According to PBE, Ga$_{2}$AsBi (space group P$\bar{4}$m2) (-2.25% biaxial strain in the (110) plane, other dimensions held) has a lowest optical phonon at the zone centre (negative if imaginary) of 39.72 cm⁻¹. At the PBEsol level, wurtzite CdS (space group P63mc) shows a shear modulus (Hill average) of 17.54 GPa, a Young's modulus (Hill average) of 48.08 GPa, an elastic constant C11 of 86.71 GPa, an elastic constant C12 of 52.93 GPa and an elastic constant C13 of 45.51 GPa. Experimentally, CdS (P63mc) has a shear modulus of 15 GPa (hexagonal, polycrystal, 293 K), a Young's modulus of 45 GPa, a C11 of 81.6 GPa (hexagonal, single crystal), a C12 of 58.1 GPa (hexagonal, single crystal) and a C13 of 46.2 GPa (hexagonal, single crystal, constant electric field).